| formula | symmetry | theory | mean Bader charge on yttrium atoms [e] | mean Bader charge on magnesium atoms [e] | mean Bader charge on gallium atoms [e] |
|---|---|---|---|---|---|
| YMg$_2$Ga$_9$ | P4/mmm | DFT (r2SCAN) | 1.50 | 1.59 | -0.52 |